First-principles data

DFT (LDA) predicts that the (100) tetragonal Co2ZrSi2 surface (I4/mmm, #139) (5.6 Å film) has a density of states within about 0.2 eV of the Fermi level of 1.030 states/eV per atom.
DFT-PBEsol predicts that trigonal HfSiC2 (P3m1, #156) has a lattice constant a of 3.306 Å and a lattice constant c of 10.95 Å.